{"compound": "CaMg2As2", "space_group": "P-3m1", "system": "electrons", "method": "HSE06+SOC", "highest power factor over relaxation time (300 K) [×10¹⁰ W/(m K² s)]": 21, "highest power factor over relaxation time (600 K) [×10¹⁰ W/(m K² s)]": 50, "highest power factor over relaxation time (900 K) [×10¹⁰ W/(m K² s)]": 81}
{"compound": "AgAlSe2", "space_group": "P42/m", "method": "r2SCAN and r2SCAN+rVV10", "electronic permittivity": 4.68, "ionic permittivity": 1.80, "refractive index": 2.16, "birefringence": 0.151, "reflectance below the gap": 0.135, "electronic polarisability [Å³ per formula unit]": 14.8, "lab value": "AgAlSe2 (chalcopyrite, I-42d): refractive index 2.47"}
{"compound": "HfInO6Ta", "space_group": "P-31c", "system": "absolute temperature 300 K", "method": "r2SCAN", "lattice thermal conductivity (a) [W/(m K)]": 8.7, "lattice thermal conductivity (b) [W/(m K)]": 8.7, "lattice thermal conductivity (c) [W/(m K)]": 6.8}
{"compound": "CdBeTe2", "space_group": "Pmc21", "method": "r2SCAN+rVV10", "spontaneous polarisation [μC/cm²]": 51.7, "switching barrier upper bound [meV/atom]": 247, "polar well depth upper bound [meV/atom]": 247, "ideal switching field upper bound [MV/cm]": 42.8, "non-polar reference's energy above the crystal [meV/atom]": 247}